Simulation summary

According to GGA-PBEsol, LiDyPd4 in F-43m has a lattice constant a of 7.443 Å, a density of 9.587 g/cm³, a mean distance to the nearest neighbour of 2.778 Å, a shortest distance from Pd to its first shell of neighbours of 2.625 Å and a longest distance from Pd to its first shell of neighbours of 2.638 Å. At the GGA-PBEsol level, Na2LiSbO4 in P-6m2 ((0001) biaxial strain, ε = -1%) shows a lattice constant a of 3.566 Å, a lattice constant c of 9.312 Å, a density of 3.865 g/cm³, a mean distance to the nearest neighbour of 2.057 Å, a shortest distance from Sb to its first shell of neighbours of 1.870 Å and a longest distance from Sb to its first shell of neighbours of 2.059 Å. According to GGA-PBEsol, θ-CuGa2 has a lattice constant a of 2.809 Å, a lattice constant c of 5.725 Å, a density of 7.463 g/cm³, a mean distance to the nearest neighbour of 2.507 Å, a shortest distance from Ga to its first shell of neighbours of 2.478 Å and a longest distance from Ga to its first shell of neighbours of 2.809 Å. When it is measured, a = 2.83, c = 5.839 Å (θ, tetragonal). At the GGA-PBE level, w-boron arsenide shows a lattice constant a of 3.389 Å, a lattice constant c of 5.608 Å, a density of 5.103 g/cm³ and a mean distance to the nearest neighbour of 2.080 Å. As measured, BAs (zincblende, F-43m) has a density of 5.22 g/cm³ (300 K).